Simulation summary

| compound | symmetry | functional | result |
|---|---|---|---|
| orthorhombic Na2LiS3 | Amm2, no. 38 | PBEsol | formation enthalpy -0.9 eV atom⁻¹ |
| trigonal PbSbAsO6 | P-31c, no. 163 | MACE-MPA-0 (machine-learned potential) | volume per atom 14 Å³/atom |
| tetragonal Be2Cd3S4Te | I-4m2, no. 119 | r2SCAN | volume per atom 22 Å³/atom |
| rhombohedral Al2NP | R3m, no. 160 | PET-OMAD-S (machine-learned potential) | Hill shear modulus 57.81 GPa; isotropic Young's modulus in the Voigt–Reuss–Hill (VRH) scheme 148.5 GPa; stiffness matrix element C11 186.1 GPa; stiffness matrix element C12 69.36 GPa; stiffness matrix element C13 65.79 GPa; stiffness matrix element C33 270.8 GPa |